According to r2SCAN-D4/SMD//B3LYP-D4 with 12 explicit outer waters, the aqueous half-reaction [PtCl3(OH)(H2O)2] + 2 e⁻ ⇌ [PtCl3(OH)]²⁻ + 2 H2O (remark: the method's mean absolute error on like measurements is 0.30 V) has a standard reduction potential on the SHE scale of 0.63 V.
At the ωB97M-V/SMD//B3LYP-D4 with no outer waters and a literature proton hydration energy level, the aqueous half-reaction [Cu(CH2N5)2(H2O)3] + e⁻ ⇌ [Cu(CH2N5)2]⁻ + 3 H2O (ligand, in any protonation state: 5-aminotetrazolate) (remark: this method missed its lab check; the method's mean absolute error on like measurements is 0.49 V) shows a standard reduction potential on the SHE scale of 0.83 V.
At the PBE0-D3(BJ)/SMD//B3LYP-D4 with 12 explicit outer waters level, the aqueous half-reaction [RuO4] + e⁻ ⇌ [RuO4]⁻ (remark: the method's mean absolute error on like measurements is 0.19 V) shows a standard reduction potential on the SHE scale of 1.46 V.
At the r2SCAN-D4/SMD//B3LYP-D4 with 12 explicit outer waters level, the aqueous half-reaction [Fe(CN)6]³⁻ + e⁻ ⇌ [Fe(CN)6]⁴⁻ (ligand, in any protonation state: cyanide) (remark: the method's mean absolute error on like measurements is 0.30 V) shows a standard reduction potential on the SHE scale of 0.62 V.
According to r2SCAN-D4/SMD//B3LYP-D4 with no outer waters and a literature proton hydration energy, the aqueous half-reaction [Cu(OH)4]⁻ + e⁻ ⇌ [Cu(OH)4]²⁻ (remark: the same calculation in ωB97M-V/SMD missed its lab check; the method's mean absolute error on like measurements is 0.26 V) has a standard reduction potential on the SHE scale of -0.17 V.
According to PBE0-D3(BJ)/SMD//B3LYP-D4 with no outer waters and a literature proton hydration energy, the aqueous half-reaction [VO(OH)3] + H2O + e⁻ ⇌ [VO(OH)3(H2O)]⁻ (remark: the same calculation in ωB97M-V/SMD missed its lab check; the method's mean absolute error on like measurements is 0.38 V) has a standard reduction potential on the SHE scale of -0.14 V.
At the PBE0-D3(BJ)/SMD//B3LYP-D4 with 12 explicit outer waters level, the aqueous half-reaction [MoOF2(OH)2]⁻ + H2O + H⁺ + e⁻ ⇌ [MoF2(OH)3(H2O)]⁻ (remark: the method's mean absolute error on like measurements is 0.19 V) shows a standard reduction potential on the SHE scale of -0.32 V.
According to r2SCAN-D4/SMD//B3LYP-D4 with 12 explicit outer waters, the aqueous half-reaction [Ir(NH3)3(H2O)3]⁴⁺ + e⁻ ⇌ [Ir(NH3)3(H2O)3]³⁺ (remark: the method's mean absolute error on like measurements is 0.30 V; a ligand is largely a radical, so the oxidation state is only formal) has a standard reduction potential on the SHE scale of 3.01 V.
According to LC-ωPBE-D3(BJ)/SMD//B3LYP-D4 with no outer waters, the aqueous one-electron redox couple [Ir(OH)3(H2O)3]⁺, H⁺/[Ir(OH)2(H2O)4]⁺ (remark: the same calculation in ωB97M-V/SMD missed its lab check; the method's mean absolute error on like measurements is 0.44 V) has a standard reduction potential on the SHE scale of 0.96 V.
According to ωB97M-V/SMD//B3LYP-D4 with no outer waters, the aqueous half-reaction [PtCl2(OH)2(H2O)2] + 2 H⁺ + 2 e⁻ ⇌ [PtCl2(H2O)2] + 2 H2O (remark: this method missed its lab check; the method's mean absolute error on like measurements is 0.49 V) has a standard reduction potential on the SHE scale of 1.24 V.
According to r2SCAN-D4/SMD//B3LYP-D4 with no outer waters, the aqueous half-reaction [RuO2F2(OH)]⁻ + H2O + 2 H⁺ + 2 e⁻ ⇌ [RuF2(OH)3(H2O)]⁻ (remark: the same calculation in ωB97M-V/SMD missed its lab check; the method's mean absolute error on like measurements is 0.26 V) has a standard reduction potential on the SHE scale of 0.67 V.
According to ωB97M-V/SMD//B3LYP-D4 with 12 explicit outer waters, the aqueous half-reaction [RuO3(OH)(H2O)] + e⁻ ⇌ [RuO3(OH)(H2O)]⁻ (remark: the method's mean absolute error on like measurements is 0.19 V; spin-contaminated) has a standard reduction potential on the SHE scale of 1.55 V.
According to r2SCAN-D4/SMD//B3LYP-D4 with no outer waters and a literature proton hydration energy, the aqueous half-reaction [Cu(C6H4NO2)(H2O)4]⁺ + e⁻ ⇌ [Cu(C6H4NO2)(H2O)] + 3 H2O (ligand, in any protonation state: picolinate) (remark: the same calculation in ωB97M-V/SMD missed its lab check; the method's mean absolute error on like measurements is 0.26 V; a structure keeps a stray imaginary mode) has a standard reduction potential on the SHE scale of 0.01 V.
At the r2SCAN-D4/SMD//B3LYP-D4 with no outer waters level, the aqueous half-reaction [VO3Cl]²⁻ + H2O + H⁺ + e⁻ ⇌ [VOCl(OH)3]²⁻ (remark: the same calculation in ωB97M-V/SMD missed its lab check; the method's mean absolute error on like measurements is 0.26 V) shows a standard reduction potential on the SHE scale of -0.05 V.
According to DLPNO-CCSD(T)/CBS//B3LYP-D4 plus ωB97M-V/SMD solvation with no outer waters and a literature proton hydration energy, the aqueous half-reaction [Sn(C6H4O2)(OH)2(H2O)2] + 2 e⁻ ⇌ [Sn(C6H4O2)(OH)2]²⁻ + 2 H2O (ligand, in any protonation state: catecholate) (remark: the same calculation in ωB97M-V/SMD missed its lab check; the method's mean absolute error on like measurements is 0.29 V) has a standard reduction potential on the SHE scale of -0.54 V.
At the r2SCAN-D4/SMD//B3LYP-D4 with no outer waters level, the aqueous half-reaction [Cu(OH)2(H2O)3] + H⁺ + e⁻ ⇌ [Cu(OH)(H2O)] + 3 H2O (remark: the same calculation in ωB97M-V/SMD missed its lab check; the method's mean absolute error on like measurements is 0.26 V) shows a standard reduction potential on the SHE scale of 0.68 V.